First-principles data

[PBEsol] MgGeN2 (P3m1), +4.5% shear strain between [1-100] and [0001]: mean distance to the nearest neighbour = 1.872 Å, shortest distance from Mg to its first shell of neighbours = 1.981 Å, longest distance from Mg to its first shell of neighbours = 2.150 Å
[LDA] MoReS2Se2 (P-6m2) (remark: doubtful: it includes the strain energy of another functional's geometry): formation energy = -0.60 eV per atom
[r2SCAN+rVV10+SOC] KYF2I2 (R3m) (remark: doubtful: it includes the strain energy of another functional's geometry): formation energy = -2.72 eV per atom
[PBEsol] YLuF6 (P2/m): elastic Debye temperature = 385.9 K
[PBEsol+D3] ordered GaTe0.125Se0.875 (P3m1), -2.4% biaxial strain in the (0001) plane, other dimensions held: computed band gap = 0.46 eV
[BLYP] YMg2 (P6/mmm): density of states at the Fermi level = 0.847 states/eV per atom, mean Fermi velocity = 4.085 10⁵ m/s
[revTPSS] ScGa2AlO6 (R3): hole mass (harmonic mean over directions) = 2.051 m_e
[r2SCAN] Ba2OsAlSe6 (Fm-3m): bulk modulus = 67 GPa
[PET-OMAD-S (machine-learned potential)] ordered ZrTe1.5Se0.5, two-dimensional (2D) nanosheet: formation energy = -0.98 eV per atom
[PET-OMat-S (machine-learned potential)] V2Se8I (I422): lowest optical phonon at the zone centre (negative if imaginary) = 28.79 cm⁻¹
[PBE0@PBE] In5Al2N7 (C2), +1.6% biaxial strain in the (001) plane: computed band gap = 1.99 eV
[r2SCAN+D4] InBiSb4Se6Te3, sheet, +4.8% biaxial strain in its plane: computed band gap = 0.76 eV